Simulation summary

[DFT (r2SCAN)] BiMgO(AsO₄) (P1̄): volume = 13.3 A^3/atom